| compound | symmetry | system | functional | remark | mean atomic volume [Å³ per atom] |
|---|---|---|---|---|---|
| ordered K0.5Rb0.5HF2 | I422 | pressurized to 2 GPa | r²SCAN+D3(BJ)-ATM | - | 13.4 |
| CuAu4Ni | P4/mmm | - | hybrid DFT (HSE06) | - | 15.4 |
| CdZnSSe | R3m | - | Stillinger-Weber (force field) | - | 23.6 |
| Cu3AsTe4 | I-42m | - | PET-OMat-S (machine-learned potential) | - | 27.2 |
| Y2Zr2ZnCd3 | I4mm | - | DFT (PBEsol) | - | 22.1 |
| ZnAg2Au | I-4m2 | - | TM | - | 16.1 |
| ordered InP0.25As0.5Sb0.25 | P-42m | - | DFT (PBEsol) | - | 29.0 |
| GaPSSe3 | P1 | - | DFT (r2SCAN) | - | 25.8 |
| ScCaKF6 | P-6 | - | revTPSS | - | 12.4 |
| VNbHf4C6 | C2/m | - | HISS | - | 11.5 |
| ordered FrAuSe0.5S0.5 | Amm2 | - | PET-MAD-S 1.6 (machine-learned potential) | doubtful: it relaxed to a cell whose proportions differ from the given one's by over 8% | 37.4 |
| Sc4HgAs4Se | R3m | - | DFT (PBEsol) | - | 27.8 |
| GeSb2Se4 | R-3m | at 1 GPa | rVV10 | - | 26.3 |
| SrMg3SnN4 | Cm | +1.5% biaxial strain in the (001) plane | r²SCAN+rVV10 | - | 14.2 |
| ordered In0.75Al0.25P0.75Sb0.25 | Pmm2 | under biaxial strain of +3% in the (100) plane | PET-OMat-S+D3(BJ) (machine-learned potential) | - | 27.3 |
| W3Te | Pm-3n | - | DFT-LDA | - | 16.6 |